{"compound": "am-Ga2O3", "system": "Ga atom (neighbours O at 1.81, 1.88, 1.89 and 1.93 Å; nearest metal Ga at 3.01 Å; 4.31 Å from the defect) at an O vacancy (charge +1; the missing O was bonded to 3 Ga; nearest metals Ga at 1.7 Å, Ga at 1.9 Å, Ga at 2.5 Å, Ga at 3.0 Å and Ga at 3.5 Å)", "method": "HSE06 on r2SCAN geometries", "remark": "a learned potential made the glass; this form is never the stable one in HSE06", "atomic s spin population ρ_s in the PAW sphere [electrons]": 0.003, "n_p↑ − n_p↓ within the atomic PAW sphere [electrons]": 0.005, "d spin density integrated over the atom's PAW sphere [electrons]": 0.001}
{"compound": "amorphous indium gallium zinc oxide with an atomic ratio of In:Ga:Zn = 2:1:3", "system": "O atom (neighbours Zn at 1.96 Å (which has 4 O), In at 2.06 Å (5 O), In at 2.20 Å (6 O), In at 2.23 Å (4 O); 2.74 Å from the defect) at an O vacancy (charge +1; the missing O was bonded to 2 In and 2 Zn; nearest metals Zn at 2.0 Å, In at 2.0 Å, In at 2.4 Å, Zn at 2.8 Å and In at 3.4 Å)", "method": "LAK on r2SCAN geometries", "remark": "a learned potential made the glass; it may ionize in a larger cell; this form is never the stable one in HSE06", "atomic s spin population ρ_s in the PAW sphere [electrons]": 0.006, "n_p↑ − n_p↓ within the atomic PAW sphere [electrons]": 0.052}
{"compound": "low-density non-crystalline InGaZnO4 (mass density 4.75 g/cm³)", "system": "O atom (neighbours Ga at 1.79 Å (which has 3 O), Zn at 1.87 Å (3 O), In at 2.18 Å (5 O); 3.29 Å from the defect) at an O vacancy (charge +1; the missing O was bonded to 2 In and 1 Ga; nearest metals In at 1.6 Å, Ga at 1.9 Å, Zn at 2.5 Å, In at 2.8 Å and Ga at 3.0 Å)", "method": "LAK on r2SCAN geometries", "remark": "a learned potential made the glass; this form is never the stable one in HSE06", "atomic s spin population ρ_s in the PAW sphere [electrons]": 0.003, "n_p↑ − n_p↓ within the atomic PAW sphere [electrons]": 0.059}
{"compound": "amorphous In-Ga-Zn oxide (In:Ga:Zn = 1:3:2)", "system": "Zn atom (neighbours O at 1.97, 1.97, 2.01 and 2.10 Å; nearest metal Ga at 3.11 Å; 3.7 Å from the defect) at an O vacancy holding one H (charge 0; as H on metal; the missing O was bonded to 2 Ga and 1 Zn; nearest metals Zn at 1.4 Å, Ga at 1.9 Å, Ga at 2.3 Å, Zn at 3.1 Å and Zn at 3.7 Å)", "method": "HSE06 on r2SCAN geometries", "remark": "a learned potential made the glass; this form is never the stable one in HSE06", "atomic s spin population ρ_s in the PAW sphere [electrons]": 0.003, "n_p↑ − n_p↓ within the atomic PAW sphere [electrons]": 0.003, "d spin density integrated over the atom's PAW sphere [electrons]": 0.002}